Task: estimate the PBEsol result for ordered Sn0.125Ge0.125Si0.75 (C2, #5) (C2-ordered).
Answer: total-energy difference E − E(ordered I-4) -1.473 meV atom⁻¹

Task: estimate the LDA result for ordered CuSn0.5Si0.5P2 (Fmm2, #42) (remark: doubtful: it includes the strain energy of another functional's geometry).
Answer: total-energy difference E − E(ordered I-4) -3.425 meV atom⁻¹

Task: estimate the HSE06 result for BeAg2SiS4 (P1).
Answer: total-energy difference E − E(ordered I-4) 38.91 meV atom⁻¹

Task: estimate the r2SCAN+SOC result for the silver zinc aluminum telluride Ag2ZnAlTe4 (Ama2, #40) (remark: doubtful: it includes the strain energy of another functional's geometry).
Answer: total-energy difference E − E(ordered I-4) 13.99 meV atom⁻¹

Q: What does PBEsol give for the scandium silver gallium sulfide ScAg2GaS4 (P1, #1)?
A: The total-energy difference E − E(ordered I-4) is -0.492 meV atom⁻¹.

Task: estimate the SCAN+rVV10 result for B1 In1 Li2 S4 (Fmm2, #42) (remark: doubtful: it includes the strain energy of another functional's geometry).
Answer: total-energy difference E − E(ordered I-4) 19.64 meV atom⁻¹

Q: What does PBEsol give for ordered Cd0.25Hg0.25Zn0.5S (Fmm2, #42)?
A: The total-energy difference E − E(ordered I-4) is 10.66 meV atom⁻¹.

Q: What does HSE06 give for Ag2InAsS4 (Fmm2) (remark: doubtful: it includes the strain energy of another functional's geometry)?
A: The total-energy difference E − E(ordered I-4) is -9.242 meV atom⁻¹.

Task: estimate the WC result for ordered Mg0.5Zn0.5SnAs2 (Aem2, #39) (remark: doubtful: it includes the strain energy of another functional's geometry).
Answer: total-energy difference E − E(ordered I-4) 21.82 meV atom⁻¹

Task: estimate the r2SCAN result for Ag2 Cu1 P1 S4 (Fmm2, #42).
Answer: total-energy difference E − E(ordered I-4) 38.94 meV atom⁻¹

Task: estimate the HSE06 result for ordered Si0.5Ge0.5S2 (P1, #1).
Answer: total-energy difference E − E(ordered I-4) 2.341 meV atom⁻¹

Task: estimate the PBEsol result for the copper mercury gallium sulfide CuHg2GaS4 (Fmm2, #42).
Answer: total-energy difference E − E(ordered I-4) 15.01 meV atom⁻¹